{"compound": "2H-aluminum nitride", "system": "point defect Hg_Al, charge +1, spin 1, about Cs symmetry, nucleus: Al with 4 N at 1.87 to 1.90 Å, 3.84 Å from the atom with the most spin, mean of 2 alike", "method": "DD-PBE0 on HSE06 geometries", "²⁷Al quadrupolar coupling constant [MHz]": -3.03, "site spin magnetisation (Voronoi-cell integration) [electrons]": 0.004}
{"compound": "θ-Al2O3", "space_group": "C2/m", "system": "Hf on Al's site next to a vacancy of O, charge 0, spin 1/2, on the Al site with 6 O at a mean 1.93 Å and the O site with 3 Al at a mean 1.79 Å, about Cs symmetry, nucleus: Al with 4 O at 1.74 to 1.80 Å, 5.07 Å from the atom with the most spin, mean of 2 alike", "method": "DD-PBE0 on HSE06 geometries", "²⁷Al quadrupolar coupling constant [MHz]": 5.38, "site spin magnetisation (Voronoi-cell integration) [electrons]": 0.004}